Compound & Symmetry & System & Theory & Result \\
\hline
HfSi$_2$ & Cmcm & free-standing [100] NW (diameter 0.58 nm), 6 atoms per unit cell, composition Hf$_2$Si$_4$ & r²SCAN & proportion of bulk bonds up to 3.23 Å long missing from the unrelaxed as-cut structure 46 %; undercoordinated atom fraction (as cut, before relaxation) 100 % \\
RhSi & Pnma & free-standing [100] NW (diameter 0.79 nm), 20 atoms per unit cell, composition Rh$_{10}$Si$_{10}$ & r²SCAN & proportion of bulk bonds up to 2.89 Å long missing from the unrelaxed as-cut structure 26 %; undercoordinated atom fraction (as cut, before relaxation) 75 % \\
Mo$_3$Si & Pm$\bar{3}$n & free-standing [110] NW (diameter 0.64 nm), 15 atoms per unit cell, composition Mo$_{11}$Si$_4$ & r²SCAN & proportion of bulk bonds up to 3.28 Å long missing from the unrelaxed as-cut structure 43 %; undercoordinated atom fraction (as cut, before relaxation) 93 % \\
Pt$_2$Al$_3$ & P$\bar{3}$m1 & free-standing [0001] NW (diameter 0.62 nm), 10 atoms per unit cell, composition Al$_6$Pt$_4$ & r²SCAN & proportion of bulk bonds up to 3.09 Å long missing from the unrelaxed as-cut structure 43 %; undercoordinated atom fraction (as cut, before relaxation) 100 % \\
TaSi$_2$ & P6$_2$22 & free-standing [10$\bar{1}$0] NW (diameter 0.82 nm), 30 atoms per unit cell, composition Ta$_{10}$Si$_{20}$ & r²SCAN & proportion of bulk bonds up to 3.13 Å long missing from the unrelaxed as-cut structure 28 %; undercoordinated atom fraction (as cut, before relaxation) 80 % \\